First-principles data

GeSi5N8 (Pm), S atom occupying a N lattice site (site 8 of 8), 1 in 16 by DFT (PBEsol) => computed widest gap near the Fermi level 2.117 eV, computed gap between filled and empty levels 0.000 eV
In5P3As2 (Cm), Sn atom occupying an In lattice site (site 3 of 3), 1 in 15 by r2SCAN meta-GGA (remark: doubtful) => substitution energy 1.3 eV
rock-salt TiN (Fm-3m), (001) surface, 14.7 Å film by r2SCAN meta-GGA => computed band gap 0.0 eV [observed: bulk TiN (rock-salt (B1), Fm-3m): band gap = 0 eV (a metal, no gap)]
W (Im-3m) by DFT (PBEsol) => density of states within about 0.2 eV of the Fermi level 0.449 states/eV per atom, mean Fermi velocity 8.250 10⁵ m/s